First-principles data

At the HSE06-D3(BJ)//r2SCAN+rVV10 level, the reaction O-AlMe2* + O3 → O-AlMe(OOOMe)* (oxidant's insertion; following O-H* + AlMe3 → O-AlMe2* + CH4; the grafted Al is bonded to one O and one OH of the surface) on SiO2(101) surface (α-cristobalite) bearing 4.9 OH/nm² as single silanols (cell cross-section 1.63 nm² parallel to the surface) (remark: not checked against measurements; a barrierless path may exist; a lower path may exist; one determinant describes ozone poorly) shows a saddle-point energy relative to the separated reactants of -0.63 eV and an activation energy for the back reaction of 2.59 eV.

At the r2SCAN+rVV10 level, the reaction Si-O + H2S → Si-SH + H-O of one molecule with one Si-O bond in SiCO glass without hydrogen (carbon content 9 at.%, represented by Si42C10O64) (at a typical Si–O–Si linkage of 129°, breaking bond 1.66 Å, target Si bonded to 3 O and 1 C, leaving O to 2 Si) (remark: barely checked against measurements; the glass is a bond-switching model; probably about 0.2 eV too low, to judge by coupled cluster on molecules; a higher saddle may lie on the way) shows an E(TS) − E(free molecule) − E(empty glass) of 2.37 eV and an E_a (from the molecule's lowest state next to the bond) of 2.82 eV.

According to rev-vdW-DF2 on r2SCAN+rVV10 geometries, the reaction Si-Si + HCl → Si-Cl + H-Si of one molecule with one Si-Si bond in Si-rich a-SiN:H with 13 at.% H (Si52N56H16 model) (representative site, bond length 2.44 Å, first shell of attacked Si: 3 N + 1 Si, first shell of leaving Si: 3 N + 1 Si at 90°, 114°, 119° to the bond) (remark: barely checked against measurements; the glass is a bond-switching model; probably about 0.2 eV too low, to judge by coupled cluster on molecules) has an E(TS) − E(free molecule) − E(empty glass) of 3.69 eV and an E_a (from the molecule's lowest state next to the bond) of 0.09 eV.

According to rev-vdW-DF2//r2SCAN+rVV10, the etch step (*NH)(*O)SiF2 + HF(g) + HF(g) → (*NH)SiF3 + *OH + HF(g) (HF breaking the Si-O back bond, with a second HF as the proton's relay; once the site has reacted with 1 HF) on a-Si2N2O (1.7 NH2 nm⁻², 3.4 OH nm⁻², 3.4 NH nm⁻²) (reacting Si with initial Si–F 1.58, 1.60 Å, Si–O 1.62 Å and Si–N 1.68 Å, 1.62 Å bond cleaved, 1.18 nm² supercell) (remark: r2SCAN+rVV10 missed its lab check on barriers; a higher saddle may lie on the way; its edge-sharing tetrahedra may be unusually reactive; one patch of a glass that a learned potential made; one site of one small amorphous model; the saddle covers only a later part of the step; the surface is metastable, as it has a lower form) has a relative TS energy (separated reactants = 0) of 0.13 eV.

According to PBE0-D3(BJ) on r2SCAN+rVV10 geometries, the reaction Se-Se + HCl → Se-Cl + H-Se of one molecule with one Se-Se bond in a-As2Se3 (at one typical 2.35 Å bond, attacked Se bonded to 1 Se and 1 As, leaving Se bonded to 1 Se and 1 As at 103° to the bond) (remark: barely checked against measurements; a learned potential made the glass; other bonds change too; probably about 0.2 eV too low, to judge by coupled cluster on molecules) has an E(TS) − E(free molecule) − E(empty glass) of 1.55 eV and an E_a (from the molecule's lowest state next to the bond) of 1.77 eV.

At the PBE0-D3(BJ) on r2SCAN+rVV10 geometries level, the reaction Ga-O + H2S → Ga-SH + H-O of one molecule with one Ga-O bond in a-Ga2O3 (one representative bond, d(Ga–O) = 2.01 Å, forming ∠Ga–O–Ga = 107° and 131°, attacked Ga bound to 6 O, leaving O to 3 Ga) (remark: barely checked against measurements; a learned potential made the glass; other bonds change too; probably about 0.2 eV too low, to judge by coupled cluster on molecules; the search is unsure in glasses with a metal) shows an E(TS) − E(free molecule) − E(empty glass) of 2.75 eV and an E_a (from the molecule's lowest state next to the bond) of 0.24 eV.

According to PBE0-D3(BJ) on r2SCAN+rVV10 geometries, the reaction Si-O + H2S → Si-SH + H-O of one molecule with one Si-O bond in amorphous organosilica (SiCOH) with a quarter of its siloxane linkages replaced by Si-CH2-Si (represented by Si32C16O48H32) (for one 1.64 Å Si–O bond selected for low transition-state energy, attacked Si coordinated by 3 O and 1 C, leaving O by 2 Si, Si–O–Si angle 135°) (remark: barely checked against measurements; the glass is a bond-switching model; probably about 0.2 eV too low, to judge by coupled cluster on molecules) has an E(TS) − E(free molecule) − E(empty glass) of 1.41 eV and an E_a (from the molecule's lowest state next to the bond) of 1.61 eV.

At the rev-vdW-DF2 on r2SCAN+rVV10 geometries level, the reaction Si-O + NH3 → Si-NH2 + H-O of one molecule with one Si-O bond in boron-doped amorphous silica (4 B per 15 Si, Si30B8O72 supercell) (a single typical 1.61 Å bond between the attacked Si (bound to 4 O) and the leaving O (bound to 2 Si, bond angle 153°)) (remark: barely checked against measurements; the glass is a bond-switching model; probably about 0.2 eV too low, to judge by coupled cluster on molecules) shows an E(TS) − E(free molecule) − E(empty glass) of 1.54 eV.

According to HSE06-D3(BJ)//r2SCAN+rVV10, the reaction O-H* + Mn(EtCp)2 → O-Mn(EtCp)* + EtCpH (first ligand exchange) on α-phase Al2O3(0001) surface after hydroxylation, with an areal density of bridging OH of 15.3 nm⁻² (cell cross-section 1.37 nm² parallel to the surface) (remark: r2SCAN+rVV10 missed its lab check on barriers; crowded by its periodic images; the gas's spin state is unsure) has a saddle-point energy relative to the separated reactants of -0.83 eV.

According to rev-vdW-DF2//r2SCAN+rVV10, the reaction Si-H* + Mn(EtCp)2 → Si-Mn(EtCp)* + EtCpH (ligand exchange on a hydrogen-ended surface) on Si(100)-(2×1):H, one H per surface dimer atom (cell cross-section 1.18 nm² parallel to the surface) (remark: not checked against measurements; a higher saddle may lie on the way; a spin crossing wasn't calculated; its electronic state is in doubt; the gas's spin state is unsure; the path was followed in a higher electronic state; the saddle covers only a later part of the step) has a saddle-point energy relative to the separated reactants of -0.80 eV.

At the PBE0-D3(BJ) on r2SCAN+rVV10 geometries level, the reaction Si-O + H2S → Si-SH + H-O of one molecule with one Si-O bond in porous low-k organosilicate glass (SiCOH) with two methyl groups per three Si atoms (simulated as Si27C18O45H54) (single reaction site picked for a low TS: breaking bond 1.61 Å, first shell of attacked Si 4 O, first shell of leaving O 2 Si, angle at leaving atom 146°) (remark: barely checked against measurements; the glass is a bond-switching model; probably about 0.2 eV too low, to judge by coupled cluster on molecules) shows an E(TS) − E(free molecule) − E(empty glass) of 1.40 eV and an E_a (from the molecule's lowest state next to the bond) of 1.81 eV.

According to PBE0-D3(BJ) on r2SCAN+rVV10 geometries, the reaction Si-O + HBr → Si-Br + H-O of one molecule with one Si-O bond in amorphous SiOCN with 11% H (modelled as Si40O40N18C10H14) (at one 1.63 Å bond picked for a low transition state, with the attacked Si bonded to 4 O, and the leaving O to 2 Si at an angle of 144° to the bond) (remark: barely checked against measurements; the glass is a bond-switching model; probably about 0.2 eV too low, to judge by coupled cluster on molecules) has an E(TS) − E(free molecule) − E(empty glass) of 0.28 eV and an E_a (from the molecule's lowest state next to the bond) of 0.93 eV.

According to rev-vdW-DF2 on r2SCAN+rVV10 geometries, the reaction Si-O + HCl → Si-Cl + H-O of one molecule with one Si-O bond in a-Hf2Si2O5N2 (at one 1.6 Å bond picked for a low transition state and for a low product, with the attacked Si bonded to 3 O and 1 N, and the leaving O to 1 Si and 1 Hf at an angle of 137° to the bond) (remark: barely checked against measurements; a learned potential made the glass; probably about 0.2 eV too low, to judge by coupled cluster on molecules; the search is unsure in glasses with a metal; the attacked bond doesn't fully break; a higher saddle may lie on the way) has an E(TS) − E(free molecule) − E(empty glass) of 0.64 eV.

According to r2SCAN on r2SCAN+rVV10 geometries, the reaction Ga-O + NH3 → Ga-NH2 + H-O of one molecule with one Ga-O bond in a-InGaZnO4 (one site selected for a low-lying product, d(Ga–O) = 1.85 Å, attacked Ga with 5 O neighbors, leaving O with 1 Ga and 2 In, ∠ at O = 97° and 150° from this bond) (remark: barely checked against measurements; a learned potential made the glass; other bonds change too; probably about 0.2 eV too low, to judge by coupled cluster on molecules; the search is unsure in glasses with a metal; the attacked bond doesn't fully break; includes a lasting rearrangement of the glass) has an E(TS) − E(free molecule) − E(empty glass) of 1.59 eV.

According to HSE06-D3(BJ)//r2SCAN+rVV10 with a CCSD(T) cluster correction, the reaction N-SiH2(NEt2)* + NH2 → N-SiH(NH2)(NEt2)* + H (ligand's substitution by a radical; following N-H* + SiH2(NEt2)2 → N-SiH2(NEt2)* + HNEt2; the grafted Si is bonded to one NH of the surface) on (0001) surface of β-Si3N4 covered by 6.0 NH2 and 6.0 NH per nm² (cell cross-section 1.50 nm² parallel to the surface) (remark: not checked against measurements; a barrierless path may exist; a higher saddle may lie on the way; a lower path may exist) has a saddle-point energy relative to the separated reactants of 0.20 eV and a reverse barrier from the adsorbed products of 0.97 eV.

At the r2SCAN+rVV10 level, the reaction Si-O + H2 → Si-H + H-O of one molecule with one Si-O bond in a-Si4O5N2 (at a typical Si–O–Si linkage of 139°, breaking bond 1.65 Å, target Si bonded to 2 O and 2 N, leaving O to 2 Si) (remark: barely checked against measurements; a learned potential made the glass; probably about 0.2 eV too low, to judge by coupled cluster on molecules; the highest of 2 saddles) shows an E(TS) − E(free molecule) − E(empty glass) of 2.65 eV and an E_a (from the molecule's lowest state next to the bond) of 2.53 eV.